Computed values

AlLaZn (1 1 0) [C2/m], 7.9 Å thick | DFT (r2SCAN) | density of states within about 0.2 eV of the Fermi energy: 0.746 states/eV per atom